First-principles data

Formula  Symmetry  Method  Formation energy [eV/atom]
Pd<sub>3</sub>PtNi<sub>4</sub>Ge<sub>2</sub>Ti<sub>2</sub>  No. 107  MACE-MPA-0 (machine-learned potential)  -0.43
Co<sub>2</sub>Ge  No. 62  DFT-r2SCAN  -0.04
ordered CdSn<sub>2</sub>Se<sub>2.5</sub>S<sub>0.5</sub>  No. 65  rev-vdW-DF2  -0.48
Zn2In2PNO2  Pm  DFT-r2SCAN  -0.79
TaCo<sub>8</sub>  No. 139  DFT-PBEsol  -0.04
LaYRu2Pb2Si2  P-1  DFT-PBEsol  -0.66
AlGa2Se3  P-1  PET-OMat-S+D3(BJ) (machine-learned potential)  -0.60
Ag<sub>5</sub>Cu<sub>4</sub>  No. 139  DFT-r2SCAN  0.05